formula; symmetry; case; theory; quantum efficiency at 430 nm [%]; bandwidth-efficiency product [GHz]
rhombohedral BaAlBO4; R3, rhombohedral; wavelength: 430, thickness: 400, diameter: 20, bias: 0.8, gap: HSE06, bands: semilocal; a photodiode's simulation (drift-diffusion, with HSE06's gap and AMSET on r2SCAN's bands); 0.00; 0.00